Calculated properties

Crystal & Symmetry & Case & Functional & Remark & Result \\
\hline
CaPbS2 & C2/m & - & GW (G0W0 from r2SCAN) & - & computed Eg 2.6 eV \\
CsI₆LuRb₂ & R3, rhombohedral & - & DFT (PBEsol) & - & ΔEf -1.6 eV atom⁻¹ \\
S₅Te₃Zr₄ & P3m1, trigonal & - & r2SCAN+D3(BJ) & - & bulk modulus B0 32 GPa \\
GeO₄Ti & Cmmm, orthorhombic & at a pressure of 10 GPa & HSE06 hybrid DFT & - & computed Eg 3.0 eV \\
Pb₄SSeTe₂ & R-3m, rhombohedral & - & r2SCAN meta-GGA & without LO-TO splitting & highest-frequency Γ mode without LO–TO splitting 190 cm⁻¹ \\
CuRhScSi & F-43m, cubic & - & DFT (PBEsol) & - & ΔEf -0.6 eV atom⁻¹ \\
Li₂YZr & Fm-3m, cubic & - & WC & - & D(E) averaged from about 0.2 eV below to about 0.2 eV above EF 1.352 states/eV per atom; Fermi-surface average of vF 2.331 10⁵ m/s \\
CdMgSe₃TeZn₂ & Cm, monoclinic & under +1.5% shear between [010] and [001] & DFT (PBEsol) & doubtful & εs 10 \\
Cd3ZnS2Te2 & P3m1 & at 6 GPa & r2SCAN meta-GGA & without LO-TO splitting & highest-frequency Γ mode without LO–TO splitting 340 cm⁻¹ \\
BaLa2Ag3 & P4/mmm & - & r2SCAN+SOC & - & mean atomic volume 30 Å³ per atom \\
CsPo₄Rb₂Ta & I-42m, tetragonal & - & r2SCANh & - & computed Eg 1.9 eV \\
ZnCN2 & I-42d & - & r2SCAN meta-GGA & without LO-TO splitting & highest-frequency Γ mode without LO–TO splitting 2109 cm⁻¹ \\
CoRhTaZn & I-4m2, tetragonal & at a pressure of 10 GPa & optB86b-vdW & - & mean atomic volume 13 Å³ per atom \\
Al₄GeIr₅ & P4/mmm, tetragonal & uniaxially strained by +1% along [110] & MACE-MPA-0 (machine-learned potential) & - & min. optical phonon freq. at Γ (imag. as negative) 27.25 cm⁻¹ \\
OPdTi₂Zr & I4/mcm, tetragonal & - & DFT (PBEsol) & - & bulk modulus B0 182 GPa \\
Hg₄MgSe₂Te₃ & R3m, rhombohedral & - & AM05 & - & ΔEf -0.3 eV atom⁻¹ \\